First-principles data

| Compound | System | Theory | Remark | Result |
|---|---|---|---|---|
| antipolar orthorhombic (Pbca) Hf0.5Zr0.5O2 doped with 12.5 cat.% Sc, charge-compensated by oxygen vacancies on 3.12% of the O sites | stress-free, one quasi-random Hf14Zr14Sc4O62 cell | HSE06 on r2SCAN+rVV10 geometries | not checked against measurements | theoretical band gap (counting any defect levels) 5.26 eV |
| gas-phase reaction LaBr2 → LaBr + Br | - | r2SCAN-D4//PBE0-D3(BJ) | not checked against measurements; a ground state's spin is unsure | bond dissociation enthalpy at 298 K 449.4 kJ/mol |
| the gas-phase reaction As(NH2)3 → As(NH2)2 + NH2 | - | a collision-limit estimate on ωB97M(2)//PBE0-D3(BJ) | not checked against measurements | log10 of an upper bound on the high-pressure rate constant in s⁻¹ (200 °C) -14.6; log10 of an upper bound on the high-pressure rate constant in s⁻¹ (300 °C) -8.8; log10 of an upper bound on the high-pressure rate constant in s⁻¹ (400 °C) -4.8 |
| gaseous Te(OH)(OEt) | name: ethoxo(hydroxo)tellurium | binary-encounter-Bethe (BEB) theory on Hartree-Fock orbitals with an ωB97M-V threshold | not checked against measurements | total electron-impact ionization cross section at 10 eV 0.469 Å²; total electron-impact ionization cross section at 12 eV 1.01 Å²; total electron-impact ionization cross section at 15 eV 2.18 Å²; total electron-impact ionization cross section at 20 eV 4.80 Å²; total electron-impact ionization cross section at 30 eV 8.79 Å²; total electron-impact ionization cross section at 50 eV 12.1 Å² |
| gaseous TaEtCl | name: chloro(ethyl)tantalum | binary-encounter-Bethe (BEB) theory on Hartree-Fock orbitals with an ωB97M-V threshold | not checked against measurements; Hartree-Fock's electronic state may differ from DFT's; a ground state's spin is unsure | total electron-impact ionization cross section at 50 eV 13.5 Å²; total electron-impact ionization cross section at 70 eV 13.9 Å²; total electron-impact ionization cross section at 100 eV 13.3 Å²; total electron-impact ionization cross section at 200 eV 10.3 Å²; total electron-impact ionization cross section at 500 eV 5.93 Å²; total electron-impact ionization cross section at 1000 eV 3.57 Å² |
| H2F3⁻-induced Ge–Ge cleavage of GeH2(GeH3)-GeH3 in water (cluster model for Ge) | 3 further explicit waters, etchant at 1 mol/L, an alternative to the lowest path found, direct path with no adduct | r2SCAN-D4/SMD//B3LYP-D4 | this method missed its lab check; ωB97M-V's barriers for Ge and SiGe are far above those from measured etch rates | Gibbs energy barrier at 25 °C (largest rise from the reactants or any minimum reached first) 147.2 kJ/mol |
| pristine W(110) | reaction Mo(NtBu)2(NMe2)2 → Mo(NtBu)(NMe2)2* + NtBu* (Mo(NtBu)2(NMe2)2 = bis(tert-butylimido)bis(dimethylamido)molybdenum) at a full inhibitor layer of trimethoxy(propyl)silane (bound by Si(nPr)(OMe)3 → SiC5H13O2* + CH2O* + ½ H2; 2.0 per nm²), less one molecule per cell,, 1.48 nm² cell, gas at 10 Pa | transition-state theory on r2SCAN+rVV10 | not checked against measurements; a higher saddle may lie on the way; the product can fall back, so it assumes a further step that takes 1 s; the reference layer relaxed to a lower form; with estimated vibrations | log10 of the net rate per site in s⁻¹, ignoring competing reactions (150 °C) -8.8; log10 of the net rate per site in s⁻¹, ignoring competing reactions (250 °C) -5.0; log10 of the net rate per site in s⁻¹, ignoring competing reactions (350 °C) -6.5 |
| otherwise H-covered Si(001)-2×1, with its top three layers of Ge | reaction Cl* + H* → HCl(g) (recombinative desorption) with one atom from each of two neighbouring top atoms that aren't dimerised (GeH-Cl and GeH-H), 2.36 nm² cell | r2SCAN+rVV10 | not checked against measurements | reaction energy (to the separated products) 0.50 eV; reaction energy (to the adsorbed products, before desorption) 0.35 eV; desorption energy of the gaseous product 0.15 eV |
| amorphous SiO2 with 4.1 OH per nm² | reaction O-[C2H6ClSi]* + HfCl4 → O-HfCl3* + [C2H6ClSi]Cl at a full inhibitor layer of dichlorodimethylsilane (bound by SiMe2Cl2 + H* → SiC2H6Cl* + HCl; 2.8 per nm²), less one molecule per cell,, 1.45 nm² cell, gas at 10 Pa | transition-state theory on rev-vdW-DF2//r2SCAN+rVV10 | not checked against measurements; one patch of a glass that a learned potential made; the slab has a lower form; with estimated vibrations | log10 of the net rate per site in s⁻¹, ignoring competing reactions (150 °C) -16.9; log10 of the net rate per site in s⁻¹, ignoring competing reactions (250 °C) -13.8; log10 of the net rate per site in s⁻¹, ignoring competing reactions (350 °C) -11.7 |
| amorphous oxide of In and Ga in the atomic ratio 1:1 | In atom (neighbours O at 2.04, 2.11, 2.18, 2.28 and 2.39 Å; H at 1.95 Å; nearest metal Ga at 2.95 Å; 1.95 Å from the defect) at interstitial H (charge 0; as H on metal; nearest metals In at 1.9 Å, Ga at 2.3 Å, In at 2.5 Å, Ga at 2.9 Å and In at 3.1 Å) | HSE06 on r2SCAN geometries | a learned potential made the glass; the structure isn't a minimum in HSE06; this method's Ga and In couplings were 30 to 70% too small in two measured radicals; the isotropic part lacks core polarization; this form is never the stable one in HSE06 | isotropic ¹¹⁵In hyperfine coupling -412 MHz; principal ¹¹⁵In hyperfine value (smallest in size) -333 MHz; principal ¹¹⁵In hyperfine value (middle in size) -449 MHz; principal ¹¹⁵In hyperfine value (largest in size) -455 MHz |
| CH3CH2CH3 adsorbed on Rh(211) | - | RPBE//rev-vdW-DF2 | the same calculation in rev-vdW-DF2 missed its lab check | adsorption energy (negative if bound) 0.24 eV; formation energy (against CH4(g) and H2(g)) 1.84 eV |
| reaction SiBr* + H* → HBr* + Si* on Si-terminated TiSi(210) (axes b < c < a) | - | rev-vdW-DF2 | this method missed its lab check; only an estimate, as no saddle converged | activation barrier from the separately adsorbed reactants 1.20 eV |
| reaction Ru(EtCp)(dmpd)* → Ru(CH3C(CH)CHC(CH2)CH3)(EtCp)* + H* on Ru(0001) precovered with 1.3 dmpd per nm² | 1.59 nm² cell, dmpd: 2,4-dimethylpentadienyl | RPBE//rev-vdW-DF2 | any barrier to entering the layer is left out | energy of the transition state relative to the gas-phase reactant 2.70 eV |
| ferroelectric orthorhombic zirconium(IV) oxide | Si atom occupying an O lattice site (Si_{O}), on the 4a site with 3 Zr + 1 O neighbours at a mean 2.23 Å | HSE06 | a further charge may be stable | highest stable charge 4 e; lowest stable charge -2 e |
| nitrided Si(110)/SiO2 stack | Si dangling bond (backed by three Si, a centre of the Pb family) (charge +1; 1.1 Å into the Si from the interface; nearest its centre are Si at 0.0 Å, Si at 2.3 Å and Si at 2.3 Å) in a stack | PBEsol on HSE06 geometries | atoms' shifts narrowly missed their lab check; one small model of the interface | initial-state Si 2p binding-energy shift caused by the defect (one atom 4.1 Å from the defect's centre, the higher in value of 2 sorts there) 0.40 eV; initial-state O 1s binding-energy shift caused by the defect (one atom 4.1 Å from the defect's centre) 0.27 eV |
| isolated neutral Sn–Tl atom pair | lowest electronic state found, spin-unrestricted | scalar-relativistic r2SCAN | - | net number of unpaired spins (1 Å apart) 1; net number of unpaired spins (1.1 Å apart) 1; net number of unpaired spins (1.2 Å apart) 1; net number of unpaired spins (1.3 Å apart) 1; net number of unpaired spins (1.4 Å apart) 1; net number of unpaired spins (1.5 Å apart) 1 |
| monoclinic P21/c ZrO2 with 9.38% cation-site Mn doping and 4.69% of O sites vacant for charge compensation | stress-free, one quasi-random Zr29Mn3O61 cell | r2SCAN+rVV10 | - | density 5.605 g/cm³; effective polar phonon frequency 344 cm-1 |
| near-interface N-Si2 dangling bond in the Si2N2O/Si(001) system | 0.9 Å into the amorphous Si2N2O from interface 1, total charge 0, reaction: N-H → bare N + H in a nearby bond | RPBE | one path at one site in one model; the bonds that change differ from those named; not checked against measurements | energy of the initial state relative to the neutral passivated site alone 0.27 eV; energy of the transition state relative to the neutral passivated site alone 2.57 eV; energy of the final state relative to the neutral passivated site alone 0.82 eV |
| hydroxylated α-Al2O3(0001), with 15.3 bridging OH per nm² | band of the bend of OH bonded to two Al (the 2nd highest in wavenumber of 3 such; 2 modes per cell) at the reacting site before the step O-H* + SiMe2(NMe2)2 → O-SiMe2(NMe2)* + HNMe2, 1.4 nm² cell | r2SCAN+rVV10 | such values missed their lab check in r2SCAN+rVV10; less sure, as it couples to atoms that were held | harmonic wavenumber (intensity-weighted mean) 807 cm-1; harmonic wavenumber with D in place of H 637 cm-1 |
| gaseous In(iPr-fmd)3 | iPr-fmd: N,N'-diisopropylformamidinato | PBE0-D3(BJ) | - | In-N distance (centre to ligand) 2.261 Å; intrinsic atomic orbital charge on the central In 1.00 e; Bader charge on the central In 1.82 e |
| solid Sn(C8H4F13S)4 (C8H4F13S has SMILES FC(F)(F)C(F)(F)C(F)(F)C(F)(F)C(F)(F)C(F)(F)CC[S-]) | molecular crystal, space group C2/c, 2 formula units per primitive cell | rev-vdW-DF2 | - | density 2.199 g/cm³; lattice constant along the unique axis 5.258 Å |
| stack of HfO2/SiO2 on Si0.75Ge0.25(001) strained to Si | interface 1, the upper (001) face of Si0.75Ge0.25 against SiO2 | HISS | one small model of the interface; the alloy is an ordered stand-in; the same calculation in HSE06 missed its lab check | valence band offset (VBM of Si0.75Ge0.25 less that of amorphous SiO2) 4.73 eV; conduction band offset (CBM of amorphous SiO2 less that of Si0.75Ge0.25) 2.64 eV |
| a vacancy of O at the 180° domain wall on (100) in tetragonal PbTiO3 | with a and b clamped to SrTiO3, charge +2, defect at (0, 0.5, 0.5) of the non-polar parent's cell, one defect per 65 Å² of wall, wall moving held flat | r2SCAN on r2SCAN+rVV10 geometries | not checked against measurements | barrier for the same area of wall without the defect 0.331 eV |
| sphalerite-type AlN with Ca and V occupying 4.17% and 2.08% of the cation sublattice, respectively | stress-free, one quasi-random Al45Ca2VN48 cell | r2SCAN | not checked against measurements | lattice constant a 4.408 Å |